optB88-vdW//rev-vdW-DF2 gives SiHOC(CH3)(CHC(CH3)(O)) adsorbed on Mo(321) (remark: the same calculation in rev-vdW-DF2 missed its lab check) an energy of formation from CH$_{4}$(g), H$_{2}$O(g), SiH$_{4}$(g) and H$_{2}$(g) of 0.78 eV. r2SCAN meta-GGA gives an O vacancy holding two H in amorphous InGaZnO4 of low density (5.24 g/cm³) (mean over sites, Fermi level at the conduction band minimum, against ½O2 and ½H2) (remark: a learned potential made the glass; not checked against measurements) a defect formation energy E^f[X^q] for q = +2 of 2.78 eV and a defect formation energy E^f[X^q] for q = 0 of 3.84 eV. optB88-vdW//rev-vdW-DF2 predicts that CH$_{2}$C(O)CHC(CH$_{2}$)O adsorbed on Ru(0001) already carrying 3.9 O adatoms per square nanometre (1.02 nm² surface supercell) (remark: the same calculation in rev-vdW-DF2 missed its lab check on clean surfaces) has a formation energy (gas-phase references: CH$_{4}$, H$_{2}$O, H$_{2}$) of 4.06 eV and an adsorption energy relative to that on the clean surface (positive = destabilized) of 0.44 eV. optB88-vdW//rev-vdW-DF2 gives HCOO adsorbed on Ir(111) already carrying 11.6 F adatoms per square nanometre (1.03 nm² surface supercell) (remark: the same calculation in rev-vdW-DF2 missed its lab check on clean surfaces) a formation energy (gas-phase references: H$_{2}$O, CH$_{4}$, H$_{2}$) of 0.46 eV and an adsorption energy relative to that on the clean surface (positive = destabilized) of -0.53 eV. optB86b-vdW on r2SCAN geometries gives a neutral vacancy in W (Pm$\bar{3}$n) (remark: not checked against measurements) a formation energy of 3.61 eV. RPBE//rev-vdW-DF2 predicts that CH2C(C)O adsorbed on Rh(211) (remark: the same calculation in rev-vdW-DF2 missed its lab check) has a formation energy (gas-phase references: CH$_{4}$, H$_{2}$O, H$_{2}$) of 4.20 eV.